First-principles data

1. scandium titanium iron germanide (ScTiFe4Ge2) in P4/mmm, tetragonal: DFT (r2SCAN) net magnetic moment μ 1.08 μB per atom
2. manganese gallium germanide (Mn5Ga2Ge) in P4/mmm, tetragonal: DFT (r2SCAN) net magnetic moment μ 0.00 μB per atom
3. copper beryllium cobalt oxide (CuBe3CoO5) in P63mc, hexagonal: r²SCAN+U net magnetic moment μ 0.00 μB per atom
4. Hf2N2Po in Immm: hybrid DFT (HSE06) net magnetic moment μ 0.00 μB per atom
5. sodium vanadium sulfide (NaV4S8) in Cm, monoclinic: DFT (r2SCAN) (remark: the magnetic order is undecided) net magnetic moment μ 0.38 μB per atom
6. silver tantalate in R-3, rhombohedral: DFT (r2SCAN) net magnetic moment μ 0.00 μB per atom
7. BaPd(TeO3)2 in C2/m, monoclinic: r²SCANh net magnetic moment μ 0.00 μB per atom
8. LiInGeSe4 in I-4: r²SCAN+rVV10 net magnetic moment μ 0.00 μB per atom
9. indium hafnium sulfide (InHf4S8) in P-3m1, trigonal: DFT (r2SCAN) net magnetic moment μ 0.00 μB per atom
10. strontium beryllium phosphide (SrBe2P2) in I4/mmm, tetragonal: r²SCAN+rVV10 net magnetic moment μ 0.00 μB per atom
11. Ag6BiO8(CO3) in R3m, rhombohedral: r²SCAN+rVV10 (remark: the magnetic order is undecided) net magnetic moment μ 0.07 μB per atom
12. Na2GaAlS4 in I-42m: DFT (r2SCAN) net magnetic moment μ 0.00 μB per atom
13. Pt-Tl compound PtTl in P63/mmc, hexagonal: DFT (r2SCAN) net magnetic moment μ 0.00 μB per atom
14. Mg11BeB18O39 in P3m1, trigonal: DFT (r2SCAN) net magnetic moment μ 0.00 μB per atom
15. tetragonal tungsten bronze Ba3Nb5O15: DFT (r2SCAN) net magnetic moment μ 0.00 μB per atom
16. calcium gallate in Pna21, orthorhombic: hybrid DFT (HSE06) net magnetic moment μ 0.00 μB per atom
17. Ba11SrLu23AgO48 in Pm, monoclinic: DFT (r2SCAN) net magnetic moment μ 0.00 μB per atom
18. Ni-Pt-Sn compound NiPtSn2 in P-3m1, trigonal: DFT (r2SCAN) net magnetic moment μ 0.00 μB per atom
19. La2Bi4Al3Ir3O18 in P-3, trigonal: DFT (r2SCAN) net magnetic moment μ 0.00 μB per atom
20. calcium aluminum nitride (Ca3AlN3) in P21/c, monoclinic: r²SCAN+rVV10 net magnetic moment μ 0.00 μB per atom
21. magnesium palladium hafnium bromide (Mg6Pd5HfBr36) in C2, monoclinic: DFT (r2SCAN) net magnetic moment μ 0.00 μB per atom
22. TiSi2O6 in Pbcn, orthorhombic: DFT (r2SCAN) net magnetic moment μ 0.00 μB per atom
23. rubidium molybdenum oxide (RbMo5O8) in C2/m, monoclinic: r²SCAN+U net magnetic moment μ 0.00 μB per atom
24. calcium cobalt silicide (CaCoSi) in Pnma, orthorhombic: DFT (r2SCAN) net magnetic moment μ 0.00 μB per atom